Calculated properties

Crystal  Space group  Method  Result
SrLaNiTaO6  Cm  r²SCAN+U  occupation n_5d per La atom 1.1; band center ε_5d − E_VBM of occupied La states -3.39 eV; occupation n_4f per La atom 0.2; band center ε_4f − E_VBM of occupied La states -2.41 eV; occupation n_3d per Ni atom 8.2; band center ε_3d − E_VBM of occupied Ni states -2.73 eV
tetragonal AgCu₃Sr₂P₄  P4̄m2  r²SCAN  occupation n_3d per Cu atom 9.7; occupied Cu 3d band center relative to the Fermi level -3.26 eV; occupation n_4d per Ag atom 9.8; occupied Ag 4d band center relative to the Fermi level -5.10 eV; occupation n_3p per P atom 4.2; occupied P 3p band center relative to the Fermi level -3.33 eV
monoclinic Li₂Pt(OH)₆ (lithium hexahydroxoplatinate(IV))  P2₁/c  r²SCAN  occupation n_5d per Pt atom 7.7; band center ε_5d − E_VBM of occupied Pt states -3.16 eV; occupation n_2p per O atom 5.0; band center ε_2p − E_VBM of occupied O states -3.63 eV; occupation n_1s per H atom 0.3; band center ε_1s − E_VBM of occupied H states -6.35 eV
tetragonal Ni₅Fe₄  I4/mmm  r²SCAN  occupation n_3d per Fe atom 6.7; occupied Fe 3d band center relative to the Fermi level -3.29 eV; occupation n_3d per Ni atom 8.8; occupied Ni 3d band center relative to the Fermi level -2.53 eV
monoclinic PdNiY₃  C2/m  r²SCAN  occupation n_4d per Y atom 2.0; occupied Y 4d band center relative to the Fermi level -1.74 eV; occupation n_3d per Ni atom 8.9; occupied Ni 3d band center relative to the Fermi level -2.04 eV; occupation n_4d per Pd atom 9.3; occupied Pd 4d band center relative to the Fermi level -3.52 eV
tetragonal InPt₆Pd₂  P4₂/mnm  r²SCAN  occupation n_5p per In atom 2.1; occupied In 5p band center relative to the Fermi level -4.41 eV
rhombohedral Al₃MoZr₂  R3̄m  r²SCAN  occupation n_4d per Zr atom 3.0; occupied Zr 4d band center relative to the Fermi level -1.69 eV; occupation n_4d per Mo atom 5.5; occupied Mo 4d band center relative to the Fermi level -1.91 eV; occupation n_3p per Al atom 2.3; occupied Al 3p band center relative to the Fermi level -3.14 eV
tetragonal Ga₂AgNi₂  P4/mbm  r²SCAN  occupation n_4p per Ga atom 2.5; occupied Ga 4p band center relative to the Fermi level -4.11 eV
orthorhombic Zn₄AuPdLa₂  Amm2  r²SCAN  occupation n_5d per La atom 2.7; occupied La 5d band center relative to the Fermi level -2.41 eV; occupation n_4f per La atom 0.2; occupied La 4f band center relative to the Fermi level -1.74 eV; occupation n_4d per Pd atom 9.4; occupied Pd 4d band center relative to the Fermi level -3.23 eV
orthorhombic Bi₃RhLa  Pbcm  r²SCAN+rVV10  occupation n_5d per La atom 2.2; occupation n_4f per La atom 0.2; occupied La 4f band center relative to the Fermi level -1.44 eV; occupation n_4d per Rh atom 8.5; occupied Rh 4d band center relative to the Fermi level -2.47 eV; occupation n_6s per Bi atom 1.7
SrAlF6  R-3m  r²SCAN  occupation n_3p per Al atom 0.4; occupied Al 3p band center relative to the Fermi level -3.04 eV; occupation n_2p per F atom 5.6; occupied F 2p band center relative to the Fermi level -1.81 eV
LiGeS2  P-1  r²SCAN  occupation n_4s per Ge atom 1.2; band center ε_4s − E_VBM of occupied Ge states -9.40 eV; occupation n_4p per Ge atom 2.3; occupation n_3p per S atom 4.7; band center ε_3p − E_VBM of occupied S states -2.15 eV
rhombohedral Pt₃Ba₈As  R3̄m  r²SCAN+rVV10  occupation n_5p per Ba atom 6.0; occupied Ba 5p band center relative to the Fermi level -14.23 eV; occupation n_5d per Pt atom 9.5; occupied Pt 5d band center relative to the Fermi level -3.04 eV; occupation n_4s per As atom 1.8; occupied As 4s band center relative to the Fermi level -9.76 eV
tetragonal PtRh₅Ni₂  I4/mmm  r²SCAN  occupation n_3d per Ni atom 8.7; occupied Ni 3d band center relative to the Fermi level -2.25 eV; occupation n_4d per Rh atom 8.2; occupied Rh 4d band center relative to the Fermi level -2.96 eV; occupation n_5d per Pt atom 8.9; occupied Pt 5d band center relative to the Fermi level -4.10 eV
tetragonal Ga₄Ir₃Co  I4/mmm  r²SCAN  occupation n_3d per Co atom 7.9; occupied Co 3d band center relative to the Fermi level -2.18 eV; occupation n_5d per Ir atom 8.1; occupied Ir 5d band center relative to the Fermi level -3.51 eV; occupation n_4s per Ga atom 1.0; occupied Ga 4s band center relative to the Fermi level -8.46 eV
BiCrHfO6  P42nm  r²SCAN+U  occupation n_6s per Bi atom 1.0; band center ε_6s − E_VBM of occupied Bi states -9.55 eV; occupation n_6p per Bi atom 1.1; band center ε_6p − E_VBM of occupied Bi states -4.94 eV; occupation n_3d per Cr atom 4.0; band center ε_3d − E_VBM of occupied Cr states -2.08 eV
monoclinic Au₅Pt₂Pd₅  C2/m  r²SCAN  occupation n_4d per Pd atom 9.4; occupied Pd 4d band center relative to the Fermi level -2.15 eV; occupation n_5d per Pt atom 9.1; occupied Pt 5d band center relative to the Fermi level -2.56 eV; occupation n_5d per Au atom 9.7; occupied Au 5d band center relative to the Fermi level -4.01 eV
orthorhombic Ga₂Co₃Mn₃  Pmmm  r²SCAN  occupation n_3d per Mn atom 5.7; occupied Mn 3d band center relative to the Fermi level -2.85 eV; occupation n_3d per Co atom 7.8; occupied Co 3d band center relative to the Fermi level -2.71 eV; occupation n_4s per Ga atom 1.3; occupied Ga 4s band center relative to the Fermi level -7.61 eV
Ba3Rh2Sn4  C2/m  r²SCAN  occupation n_5p per Sn atom 3.2; occupied Sn 5p band center relative to the Fermi level -2.14 eV
orthorhombic Sc₄GeP₂  Cmcm  r²SCAN  occupation n_3d per Sc atom 1.8; occupied Sc 3d band center relative to the Fermi level -2.23 eV; occupation n_4s per Ge atom 1.5; occupied Ge 4s band center relative to the Fermi level -8.37 eV; occupation n_4p per Ge atom 3.5; occupied Ge 4p band center relative to the Fermi level -2.03 eV
monoclinic Nb₂Ti₄Ge₃N₃  C2/c  r²SCAN  occupation n_3d per Ti atom 2.8; occupied Ti 3d band center relative to the Fermi level -2.86 eV; occupation n_4d per Nb atom 4.0; occupied Nb 4d band center relative to the Fermi level -3.18 eV; occupation n_4s per Ge atom 1.4; occupied Ge 4s band center relative to the Fermi level -9.03 eV
Pd2HfGe  Cmcm  r²SCAN  occupation n_4d per Pd atom 9.2; occupied Pd 4d band center relative to the Fermi level -3.89 eV; occupation n_5d per Hf atom 2.9; occupied Hf 5d band center relative to the Fermi level -2.84 eV; occupation n_4s per Ge atom 1.4; occupied Ge 4s band center relative to the Fermi level -9.63 eV
tetragonal CdAgCs₂F₆  I4/mmm  r²SCAN  occupation n_5p per Cs atom 6.0; band center ε_5p − E_VBM of occupied Cs states -5.97 eV; occupation n_4d per Ag atom 9.3; band center ε_4d − E_VBM of occupied Ag states -2.60 eV; occupation n_4d per Cd atom 9.9; band center ε_4d − E_VBM of occupied Cd states -6.21 eV
monoclinic C₈H₆N₄O₈  P2₁/c  r²SCAN+rVV10  occupation n_2p per C atom 2.7; band center ε_2p − E_VBM of occupied C states -4.76 eV; occupation n_1s per H atom 0.7; band center ε_1s − E_VBM of occupied H states -5.35 eV; occupation n_2p per O atom 4.2; band center ε_2p − E_VBM of occupied O states -3.96 eV
monoclinic Co₂Fe₈Si  C2/m  r²SCAN  occupation n_3d per Fe atom 6.8; occupied Fe 3d band center relative to the Fermi level -2.64 eV; occupation n_3d per Co atom 7.7; occupied Co 3d band center relative to the Fermi level -2.91 eV; occupation n_3p per Si atom 3.2; occupied Si 3p band center relative to the Fermi level -4.71 eV
orthorhombic Pd₄GeAs  Pnma  r²SCAN  occupation n_4d per Pd atom 9.2; occupied Pd 4d band center relative to the Fermi level -3.55 eV; occupation n_4s per Ge atom 1.4; occupied Ge 4s band center relative to the Fermi level -9.90 eV; occupation n_4p per Ge atom 2.7; occupied Ge 4p band center relative to the Fermi level -4.66 eV
monoclinic MgP₂O₆ (magnesium metaphosphate)  C2/c  r²SCAN  occupation n_3p per P atom 1.1; band center ε_3p − E_VBM of occupied P states -5.71 eV; occupation n_2p per O atom 5.1; band center ε_2p − E_VBM of occupied O states -2.85 eV
triclinic Ta₂LaO₅N  P1  r²SCAN  occupation n_2p per O atom 4.9; band center ε_2p − E_VBM of occupied O states -3.45 eV; occupation n_2p per N atom 4.1; band center ε_2p − E_VBM of occupied N states -1.61 eV
Cs5BiO4F2  Amm2  r²SCAN+rVV10  occupation n_5p per Cs atom 5.9; band center ε_5p − E_VBM of occupied Cs states -6.61 eV; occupation n_6s per Bi atom 1.0; band center ε_6s − E_VBM of occupied Bi states -7.61 eV; occupation n_6p per Bi atom 1.3; band center ε_6p − E_VBM of occupied Bi states -2.38 eV
trigonal CrYbPoO₆  P3̄1c  r²SCAN  occupation n_6p per Po atom 1.4; band center ε_6p − E_VBM of occupied Po states -5.87 eV; occupation n_2p per O atom 4.9; band center ε_2p − E_VBM of occupied O states -3.41 eV
rhombohedral Zn₁₇Ce₂  R3̄m  r²SCAN  occupation n_5d per Ce atom 3.4; occupied Ce 5d band center relative to the Fermi level -2.08 eV; occupation n_4f per Ce atom 1.1; occupied Ce 4f band center relative to the Fermi level -0.30 eV; occupation n_3d per Zn atom 10; occupied Zn 3d band center relative to the Fermi level -7.65 eV
tetragonal BiSn  I4̄m2  r²SCAN+rVV10  occupation n_5s per Sn atom 1.7; occupied Sn 5s band center relative to the Fermi level -6.74 eV; occupation n_5p per Sn atom 2.3; occupied Sn 5p band center relative to the Fermi level -2.94 eV; occupation n_6s per Bi atom 1.8; occupied Bi 6s band center relative to the Fermi level -10.89 eV